With r2SCAN, we obtain for BaMnRhP2 in I-4m2, No. 119 a density of states within about 0.2 eV of the Fermi level of 0.508 states/eV per atom.
With r2SCAN, we obtain for Rh2AlSi2 in C2/m, No. 12 a density of states within about 0.4 eV of the Fermi level of 0.229 states/eV per atom.
With MACE-MPA-0 (machine-learned potential), we obtain for Sr3Lu4O9 in R3, No. 146 a shear modulus (Hill average) of 56.64 GPa, a Young's modulus (Hill average) of 146.5 GPa, an elastic constant C11 of 209.9 GPa, an elastic constant C12 of 93.69 GPa, an elastic constant C13 of 55.64 GPa and an elastic constant C33 of 234.2 GPa.
With PBEsol, we obtain for CsRbCa2As2 in P4mm, No. 99 (cell parameters taken from CsRbCa2P2) a computed band gap of 1.5 eV.
With PBEsol, we obtain for LiGeP in P3m1, No. 156 a lowest optical phonon at the zone centre (negative if imaginary) of 143.5 cm⁻¹, a mean electronic relative permittivity of 12.20 and a long-wavelength refractive index (mean over directions) of 3.492.
Calculations on Be2Cd2ZnHgS6 in Cm (+2.25% shear strain between [100] and [010]) with MACE-MPA-0 (machine-learned potential) yield an energy relative to the unstrained cell of 0.467 meV/atom and a shear stress of 0.315 GPa.
With LDA, we obtain for ordered Zn0.5Mg0.5O in Pmmn, No. 59 a highest zone-centre vibration of the computed cell of 542.3 cm⁻¹.
Calculations on TiMoSe3Te in P3m1 with r2SCAN+rVV10 yield a lattice constant a of 3.456 Å, a lattice constant c of 13.10 Å, a density of 6.230 g/cm³ and a mean distance to the nearest neighbour of 2.581 Å.
Calculations on NiCuIn4 in P4/mmm, No. 123 (pressurized to 6 GPa) with HSE06 yield a volume of 19 Å³/atom.
Calculations on Rb2Zn2OSe2 in C2/m, No. 12 with PBEsol yield a mean electronic relative permittivity of 4.918 and a long-wavelength refractive index (mean over directions) of 2.218.
With optB88-vdW, we obtain for MgSiO3 in C2/m (+1.6% biaxial strain in the (001) plane) an energy relative to the unstrained cell of 4.720 meV/atom and a mean in-plane stress, positive in tension of 4.503 GPa.
With DD-r2SCANH, we obtain for Bi2OTe2 in C2/m a computed band gap of 0.7 eV.